When NaBaTiBiO6 (F-43m) (-0.5% biaxial strain in the (001) plane) is calculated with TASK, the theoretical E_g is 1.73 eV.